DFT results

With r2SCAN, we obtain for AlRh5Ca2B2 (space group P4/mbm) an absorption of a small sphere in water (400 to 700 nm) of 18 μm²/μm³ and an absorption of a small sphere in water (700 to 1350 nm) of 8.3 μm²/μm³. With r2SCAN, we obtain for AlPdPr (space group P-62m) a width of hyperbolic range of 0.00 eV and a mean interband ε2 from 800 to 2500 nm of 41. With r2SCAN, we obtain for BiAu3Ba2 (space group Fmmm) an electrons per atom (filled shells, Ba 5p) of 6.0, a band centre from the Fermi level (filled shells, Ba 5p) of -13.98 eV, an electrons per atom (filled shells, Au 5d) of 9.8, a band centre from the Fermi level (filled shells, Au 5d) of -4.30 eV, an electrons per atom (filled shells, Bi 6s) of 1.9 and a band centre from the Fermi level (filled shells, Bi 6s) of -10.87 eV. Calculations on MnNpO6H2 (space group P-1) with r2SCAN+U yield a net magnetic moment of 0.4 μB per atom. With r2SCAN shifted to the HSE06 gap, we obtain for ReMg2SrN4 (space group Pmn21) a refractive index at long wavelengths of 2.66, an electronic permittivity of 7.06, a refractive index at 589 nm of 2.15, a birefringence at long wavelengths of 0.170, a birefringence at 589 nm of 0.392 and an onset of direct absorption at 1 per μm of 1.22 eV. Calculations on Ni4Ag3CaO12 (space group Im-3) with r2SCAN+U yield a nearest neighbours (Ni–O) of 1.94 Å, a nearest neighbours (Ag–O) of 2.00 Å and a nearest neighbours (Ca–O) of 2.57 Å. With r2SCAN+U+rVV10, we obtain for V2KRbCl8 (space group R-3) a hole mass (in the ab plane) of 17 m_e and a hole mass (along c) of 10 m_e. Calculations on PuLa3Rb4Se8 (space group R-3m) with r2SCAN+rVV10 yield a volume of 33 Å³ per atom. Calculations on TiAlGe (space group P4/nmm) with r2SCAN yield a field gradient Vzz (Ti) of 1.57 ×10²¹ V/m², a field gradient's asymmetry (Ti) of 0.00, a quadrupole coupling size (Ti) of 9.39 MHz, a highest NQR line (Ti) of 2.01 MHz, a field gradient Vzz (Al) of -3.17 ×10²¹ V/m² and a field gradient's asymmetry (Al) of 0.00. With r2SCAN, we obtain for GaI3O9 (space group P63) an energy above hull of 0.0 meV/atom, a cohesive energy of 3.10 eV/atom, a density of 5.15 g/cm³ and a formation energy with spin-orbit coupling of -0.608 eV/atom. Calculations on RbAgRuCl6 (space group C2) with r2SCAN+rVV10 yield a mean Bader basin volume (Rb) of 28.0 Å³, a mean Bader basin volume (Ag) of 20.6 Å³, a mean Bader basin volume (Ru) of 12.5 Å³ and a mean Bader basin volume (Cl) of 28.4 Å³. With r2SCAN, we obtain for Ta3NbGa2B2 (space group P3m1) an interband ε2 (3 eV) of 18 and an interband ε2 (5 eV) of 12. Calculations on Pt4PdSr2Sb3 (space group P-4m2) with r2SCAN yield a colour CIELAB (L*) of 75, a colour CIELAB (a*) of 2, a colour CIELAB (b*) of 1 and a colour CIELAB (C*) of 2. With r2SCAN+U, we obtain for InCo4O8 (space group Cm) an electron mass (at 10° from the normal to the ab plane) of 0.75 m_e, an electron mass (along b) of 0.99 m_e and an electron mass (at 10° from a) of 1.0 m_e. With r2SCAN, we obtain for Au4Y3Gd (space group Pm) a net magnetic moment of 0.0 μB per atom. Calculations on BaMnS2O8 (space group C2/m) with r2SCAN+U shifted to the HSE06 gap yield a refractive index at 589 nm (at 15° from a) of 1.62, a refractive index at 589 nm (along b) of 1.63 and a refractive index at 589 nm (at 20° from c) of 1.65.